First-principles data

## Hg2ZnTe3 (010) (No. 44), 6.7 Å film
DFT-PBEsol results
calculated band gap: 1.41 eV

## InAg3O2 (R-3m), Ni substituting for In, 1 in 4
DFT (r2SCAN) results
remark: doubtful: it includes the strain energy of another functional's geometry
substitutional energy: 0.38 eV

## chalcopyrite CuInSe2 (110) (No. 122), 4.2 Å film
PBE+D3 results
E_vac − E_CBM: 3.77 eV
measured: CuInSe2 (I-42d): electron affinity 4.58 eV

## AlIn2GaPAs3 (No. 6)
hybrid DFT (HSE06) results
remark: doubtful: it includes the strain energy of another functional's geometry
excess enthalpy over a mechanical mixture of Pm In3GaPAs3 and Pm Al3GaPAs3: 5.694 meV per atom